PET-MAD-S 1.6 (machine-learned potential) gives Mg₃Ti₂O₇ in Cmc2₁ (-1.2% biaxial strain parallel to (001)) an energy relative to the unstrained cell of 2.881 meV/atom and a mean in-plane stress, positive in tension of -3.890 GPa.
DFT-PBEsol predicts that Cs₂SnBrI₅ in I4mm (+2.4% biaxial strain parallel to (001)) has an energy relative to the unstrained cell of 1.799 meV/atom and a mean in-plane stress, positive in tension of 0.282 GPa.
SevenNet-0 (machine-learned potential) predicts that Ta₂NbCo₉ in P4/mmm (-0.75% axial strain in the [110] direction) has an energy relative to the unstrained cell of 0.398 meV/atom and a uniaxial stress, positive in tension of -1.440 GPa.
EAM (force field) predicts that AlW2Mo3 in Pm (-1% biaxial strain in the (100) plane) has an energy relative to the unstrained cell of 3.950 meV/atom and a mean in-plane stress, positive in tension of -3.898 GPa.
DFT-PBEsol predicts that GeSiO4 in C2221 (+0.5% biaxial strain in the (010) plane) has an energy relative to the unstrained cell of 0.127 meV/atom and a mean in-plane stress, positive in tension of 0.217 GPa.
DFT (LDA) gives ScZnInO₄ in R3m (+1% biaxial strain parallel to (0001)) an energy relative to the unstrained cell of 2.553 meV/atom and a mean in-plane stress, positive in tension of 3.252 GPa.
DFT-r2SCAN predicts that ordered Cd₀.₅Hg₀.₅Se₀.₅Te₀.₅ in P3m1 ((0001)-plane biaxial strain: -3%, cell clamped out of plane) has an energy relative to the unstrained cell of 19.18 meV/atom and a mean in-plane stress, positive in tension of -3.377 GPa.
GFN1-xTB (tight binding) predicts that Bi₂Te₂Se in R-3m (-3% biaxial strain parallel to (0001)) has an energy relative to the unstrained cell of 8.146 meV/atom and a mean in-plane stress, positive in tension of -1.552 GPa.
rigid-ion Morse (force field) gives ScZnAlO₄ in R3m (+2% biaxial strain parallel to (0001)) an energy relative to the unstrained cell of 7.523 meV/atom and a mean in-plane stress, positive in tension of 5.458 GPa.
DFT-PBEsol predicts that double perovskite MgLa₂TiO₆ ([010], [100] shear strain component = +1.5%) has an energy relative to the unstrained cell of 0.705 meV/atom and a shear stress of 1.246 GPa.
DFT (LDA) gives h-BN ((0001)-plane biaxial strain: -4.5%, cell clamped out of plane) an energy relative to the unstrained cell of 138.3 meV/atom and a mean in-plane stress, positive in tension of -62.10 GPa.
PET-MAD-S 1.6 (machine-learned potential) gives YScAlN₃ in P3m1 ((10-10)-plane biaxial strain: -2.4%, cell clamped out of plane) an energy relative to the unstrained cell of 20.05 meV/atom and a mean in-plane stress, positive in tension of -12.51 GPa.
MACE-MPA-0 (machine-learned potential) predicts that InGa₂Al₃N₆ in Cm (-1.5% axial strain in the [100] direction) has an energy relative to the unstrained cell of 2.213 meV/atom and a uniaxial stress, positive in tension of -3.963 GPa.
MACE-MPA-0 (machine-learned potential) predicts that ordered TiSi₀.₅Ge₀.₅N₂O in P1 (-0.5% biaxial strain parallel to (001)) has an energy relative to the unstrained cell of 0.282 meV/atom and a mean in-plane stress, positive in tension of -0.576 GPa.
PBE+D3(BJ) predicts that Mo₃SnS₅Se₃ in P3m1 (-3% axial strain in the [11-20] direction) has an energy relative to the unstrained cell of 10.36 meV/atom and a uniaxial stress, positive in tension of -5.805 GPa.
PET-OMat-S (machine-learned potential) predicts that CaPd₂As₂ in I4/mmm (-1.5% biaxial strain parallel to (001)) has an energy relative to the unstrained cell of 3.059 meV/atom and a mean in-plane stress, positive in tension of -1.563 GPa.